When Ca4SnPbO8 in No. 10 is calculated with DFT-PBEsol (remark: doubtful: it includes the strain energy of another functional's geometry), the ΔH_mix relative to Ca2PbO4 (Pbam) and Ca2SnO4 (Pbam) is 3.237 meV atom⁻¹.